First-principles data

According to r2SCAN with HSE06 band edges, a nitrogen-site vacancy in tetragonal Ga2GeMgN4 (space group I-42m) has a transition level above valence band (0/-1) of 3.19 eV and a transition level below conduction band (0/-1) of 0.23 eV.